First-principles data

compound, symmetry, system, functional, remark, result
InAsO4, I-4, -, PBEsol, -, lowest optical phonon at the zone centre (negative if imaginary) 107.6 cm⁻¹; mean electronic relative permittivity 2.849; long-wavelength refractive index (mean over directions) 1.688; birefringence (extraordinary less ordinary index) -0.008
Zr3O, R-3c, -, MACE-MPA-0 (machine-learned potential), -, energy of formation -1.4 eV/atom
KLiZnTe2, P3m1, -, PBEsol, -, elastic Debye temperature 201.8 K
Zr4NiGa, I422, -, HSE06, doubtful: it includes the strain energy of another functional's geometry, energy of formation -0.4 eV/atom
RbB2NbO6, R-3, in the unit cell of KB2NbO6, GW (G₀W₀@HSE06), -, calculated band gap 5.1 eV
TiV5Al2C4, P3m1, -, PBEsol, without LO-TO splitting, top optical phonon 716 cm-1
ordered Sn0.5Ge0.25Si0.25As, I-42m, -, r2SCAN, -, density of states within about 0.2 eV of the Fermi level 0.361 states/eV per atom
PtAu, Pmmn, -, SG4, -, density of states within about 0.2 eV of the Fermi level 1.013 states/eV per atom; mean Fermi velocity 3.621 10⁵ m/s; energy relative to the CuPt type structure 30.01 meV/atom
RbHS, Cmcm, (001) plane strained biaxially by -2%, PBEsol, -, lowest optical phonon at the zone centre (negative if imaginary) 48.99 cm⁻¹; mean electronic relative permittivity 3.053; long-wavelength refractive index (mean over directions) 1.747
Ba6STeSe4, C2/m, -, r2SCAN, -, volume 37 Å³/atom
Cu2In, Cmcm, (001) plane strained biaxially by +1.5%, HSE06, -, calculated band gap 0.0 eV
SnCl3, C2/m, at 4 GPa, PBEsol+D3, "doubtful: the cells may differ in a second way, such as a distortion that only some of them made, so their differences needn't come from the stated change; without LO-TO splitting", top optical phonon 361 cm-1
ordered Hg0.5Zn0.5Se0.75Te0.25, Cm, +2.4% biaxial (001) strain at constant perpendicular cell length, Stillinger-Weber (force field), without LO-TO splitting, top optical phonon 292 cm-1
Li10N3Br, P-6m2, -, HSE06, -, volume 13 Å³/atom
Hf4AsSnN2, P-6m2, -, PBEsol, -, density of states within about 0.2 eV of the Fermi level 0.289 states/eV per atom; shear modulus (Hill average) 96.01 GPa; Young's modulus (Hill average) 243.5 GPa; elastic constant C11 272.1 GPa; elastic constant C12 113.0 GPa; elastic constant C13 126.0 GPa
LiGaC, F-43m, -, PET-OMat-S (machine-learned potential), -, shear modulus (Hill average) 115.1 GPa; Young's modulus (Hill average) 260.1 GPa; elastic constant C11 317.8 GPa; elastic constant C12 17.03 GPa; elastic constant C44 96.13 GPa; Poisson's ratio (Hill average) 0.130
SrGaAlSe4, P4/nbm, -, PBEsol, -, hole mass (harmonic mean over directions) 0.690 m_e; shear modulus (Hill average) 20.66 GPa; Young's modulus (Hill average) 51.44 GPa; elastic constant C11 53.26 GPa; elastic constant C12 20.38 GPa
Au3TaSe4, P-43m, -, PET-MAD-S 1.6 (machine-learned potential), -, longitudinal speed of sound in a polycrystal 2.902 km/s; transverse speed of sound in a polycrystal 1.528 km/s; elastic Debye temperature 169.5 K
Sc2HfGa, P4/mmm, -, HSEsol, -, calculated band gap 0.0 eV
BaSr2Mg2O5, C2/m, -, r2SCAN, -, energy of formation -2.7 eV/atom
RbKCaSnO4, P2/m, -, optB88-vdW, -, energy of mixing from K2CaSnO4 and Rb2CaSnO4 in the P2/m structure -12.46 meV/atom
Cd2ZnTe3, Cmc21, -, r2SCAN, -, mean electron mass 0.10 m_e
RhVO4, I41md, -, PBEsol, -, energy of formation -1.7 eV/atom
HfZnAl2, P4/mmm, -, PET-OMat-S (machine-learned potential), -, energy of formation -0.4 eV/atom